Task: estimate the r²SCAN result for NdRhSi in I41md (remark: 4f moments left out).
Answer: magnetic moment 0.0 μB per atom

Q: What does HSEsol give for hexagonal rubidium antimonide?
A: The magnetic moment is 0.0 μB per atom.

Q: What does r²SCAN give for KPtSb in P2_13, no. 198?
A: The formation energy is -0.6 eV per atom.

Task: estimate the PET-OMAD, quasi-harmonic to first order (on a structure that the potential relaxed and DFT didn't) result for AlRuReO6 in P4_2nm, no. 102.
Answer: mean linear thermal expansion at 300 K by a learned potential 5.0 10⁻⁶/K, mean linear thermal expansion from 300 to 1000 K by a learned potential 6.8 10⁻⁶/K, mean Grüneisen parameter at 300 K by a learned potential 1.21, thermal expansion along a at 300 K by a learned potential 2.3 10⁻⁶/K, thermal expansion along b at 300 K by a learned potential 2.3 10⁻⁶/K and thermal expansion along c at 300 K by a learned potential 10.5 10⁻⁶/K